First-principles data

Q: What does ωB97M-V//ωB97X-D3(BJ) give for dissociative electron ionisation of an isolated N₂H₂ molecule into N₂H⁺, atomic hydrogen and 2 outgoing electrons (parent molecule: diazene)?
A: The thermodynamic threshold (T = 0 K) is 10.91 eV.

Q: What does r²SCAN give for an O atom (bonded to 2 In and 2 Ga; 2.97 Å from the defect) at an O vacancy holding one H (charge -1; as H on metal; the missing O was bonded to 1 In, 1 Ga and 1 Zn; nearest metals Ga at 1.8 Å, Zn at 2.1 Å, In at 2.6 Å, Zn at 2.7 Å and Zn at 3.3 Å) in a-InGaZnO₄ (remark: not checked against measurements; a learned potential made the glass; it may ionize in a larger cell; metals trap two of the electrons, and in HSE06 such forms are almost never as stable as charge +1; includes a lasting rearrangement of the glass; without the cell's charged background, about 0.2 eV higher per unit of positive charge; with the core hole its sign may differ)?
A: The initial-state O 1s core-level shift (CLS) from the mean O binding energy in the defect-free film is 0.19 eV and the initial-state O 1s core-level shift (CLS) from the same atom's binding energy in the pristine structure is -0.15 eV.

Q: What does r²SCAN give for D011 NiAl₃ (r2SCAN-optimized geometry with lattice parameters c < a < b)?
A: The (ρ₀λ)_a, constant mean free path is 18.2 ×10⁻¹⁶ Ω m², the resistivity–mean free path product for transport along b, constant-λ approximation is 12.5 ×10⁻¹⁶ Ω m², the ρλ along the c axis at constant λ is 16.0 ×10⁻¹⁶ Ω m² and the ρλ product (constant mean free path, from the direction-averaged conductivity) is 15.2 ×10⁻¹⁶ Ω m².

Q: What does r2SCAN+rVV10 give for a freestanding (110)-oriented tetragonal Hf₀.₅Zr₀.₅O₂ (P42/nmc) thin film with a thickness of 6 cation layers (2 HCl adsorbed on each side of the slab per 26 Å² cell, Hf and Zr on alternating planes, indexed to a 3.6 × 3.6 × 5.2 Å bulk cell) (remark: not checked against measurements; it may have no barrier to the lower form; sensitive to the arrangement of H; only metastable)?
A: The magnitude of the vacuum-level step across the film is 0.01 eV and the ionisation potential shift relative to the clean slab (measured from the bulk valence band maximum, averaged over the two faces) is 0.71 eV.

Task: estimate the r2SCAN + transition-state theory with r2SCAN vibrations result for Si vacancy in PdSi [Pnma] (remark: this method missed its lab check on diffusion in compounds).
Answer: lg D of the migrating defect in the [100] direction (a axis), D in cm² s⁻¹, 300 °C -11.0

Q: What does transition-state theory on ωB97M-V//r2SCAN+rVV10 give for the reaction N-H* + SiH3Me → N-SiH2Me* + H2 (SiH3Me = methylsilane) on amorphous Si₂N₂O (1.7 NH₂/nm², 3.4 OH/nm², 3.4 NH/nm²) (lateral cell area 1.18 nm², under 10 Pa of gas) (remark: r2SCAN+rVV10 missed its lab check on sticking probabilities; its edge-sharing tetrahedra may be unusually reactive; one patch of a glass that a learned potential made; the slab has a lower form; with estimated vibrations)?
A: The log10 of the net rate per site in s⁻¹ at 150 °C, ignoring competing reactions is -14.2, the log10 of the net rate per site in s⁻¹ at 250 °C, ignoring competing reactions is -11.5, the log10 of the net rate per site in s⁻¹ at 350 °C, ignoring competing reactions is -9.6 and the log10 of the net rate per site in s⁻¹ at 450 °C, ignoring competing reactions is -8.2.

Q: What does ωB97M-V//ωB97X-D3(BJ) give for the reaction NbH₃(g) → NbH₂(g) + H(g) (remark: not checked against measurements; a structure keeps a stray imaginary mode)?
A: The bond strength (BDE, 0 K) is 2.78 eV.

Q: What does r2SCAN-D4//ωB97X-D3(BJ) give for the vapor-phase ligand metathesis of Al(CH₃)₃ with AlH₃ giving AlH(CH₃)₂ and AlH₂(CH₃) (remark: not checked against measurements)?
A: The enthalpy change of the reaction at 298 K is -1.2 kJ mol⁻¹.